First-principles data

[r²SCAN] tetragonal ScPd9Zn2 (P4/mmm, tetragonal): interband part of Im ε(ω) at a photon energy of 0.5 eV = 104, interband part of Im ε(ω) at a photon energy of 0.75 eV = 46, interband part of Im ε(ω) at a photon energy of 1 eV = 26, interband part of Im ε(ω) at a photon energy of 1.25 eV = 20, interband part of Im ε(ω) at a photon energy of 1.5 eV = 18, interband part of Im ε(ω) at a photon energy of 2 eV = 22
[r²SCAN+rVV10] tetragonal Ag2GeTe4 (I-42m, tetragonal): interband part of Im ε(ω) at a photon energy of 3 eV = 5.1, interband part of Im ε(ω) at a photon energy of 5 eV = 9.5
[r²SCAN] Ca8AgIn2 (C2/m): interband part of Im ε(ω) at a photon energy of 0.5 eV = 49, interband part of Im ε(ω) at a photon energy of 0.75 eV = 43, interband part of Im ε(ω) at a photon energy of 1 eV = 33, interband part of Im ε(ω) at a photon energy of 1.25 eV = 26, interband part of Im ε(ω) at a photon energy of 1.5 eV = 20, interband part of Im ε(ω) at a photon energy of 2 eV = 11
[r²SCAN] half-Heusler HoAuPb: interband part of Im ε(ω) at a photon energy of 0.5 eV = 9.0, interband part of Im ε(ω) at a photon energy of 0.75 eV = 11, interband part of Im ε(ω) at a photon energy of 1 eV = 12, interband part of Im ε(ω) at a photon energy of 1.25 eV = 14, interband part of Im ε(ω) at a photon energy of 1.5 eV = 24, interband part of Im ε(ω) at a photon energy of 2 eV = 32
[r²SCAN] trigonal ScPt2ZnGa2 (P-3m1, trigonal): interband part of Im ε(ω) at a photon energy of 3 eV = 11, interband part of Im ε(ω) at a photon energy of 5 eV = 8.3
[r²SCAN] orthorhombic CaPdP (Pmc2_1, orthorhombic): interband part of Im ε(ω) at a photon energy of 3 eV = 9.8, interband part of Im ε(ω) at a photon energy of 5 eV = 5.5
[r²SCAN] orthorhombic WNi2Pt (Pnma, orthorhombic): interband part of Im ε(ω) at a photon energy of 0.5 eV = 35, interband part of Im ε(ω) at a photon energy of 0.75 eV = 32, interband part of Im ε(ω) at a photon energy of 1 eV = 40, interband part of Im ε(ω) at a photon energy of 1.25 eV = 41, interband part of Im ε(ω) at a photon energy of 1.5 eV = 33, interband part of Im ε(ω) at a photon energy of 2 eV = 40
[r²SCAN] orthorhombic Rh5Ir (Amm2, orthorhombic): interband part of Im ε(ω) at a photon energy of 0.5 eV = 155, interband part of Im ε(ω) at a photon energy of 0.75 eV = 95, interband part of Im ε(ω) at a photon energy of 1 eV = 66, interband part of Im ε(ω) at a photon energy of 1.25 eV = 51, interband part of Im ε(ω) at a photon energy of 1.5 eV = 45, interband part of Im ε(ω) at a photon energy of 2 eV = 40
[r²SCAN] ZnAl (Cm): interband part of Im ε(ω) at a photon energy of 3 eV = 9.9, interband part of Im ε(ω) at a photon energy of 5 eV = 1.5
[r²SCAN] Pt8GaAl2 (Immm): interband part of Im ε(ω) at a photon energy of 3 eV = 13, interband part of Im ε(ω) at a photon energy of 5 eV = 6.3
[r²SCAN] Ca2MgAu4Si3 (P-4m2): interband part of Im ε(ω) at a photon energy of 0.5 eV = 56, interband part of Im ε(ω) at a photon energy of 0.75 eV = 33, interband part of Im ε(ω) at a photon energy of 1 eV = 18, interband part of Im ε(ω) at a photon energy of 1.25 eV = 16, interband part of Im ε(ω) at a photon energy of 1.5 eV = 14, interband part of Im ε(ω) at a photon energy of 2 eV = 11
[r²SCAN] HfCo4Sn (F-43m): interband part of Im ε(ω) at a photon energy of 3 eV = 19, interband part of Im ε(ω) at a photon energy of 5 eV = 10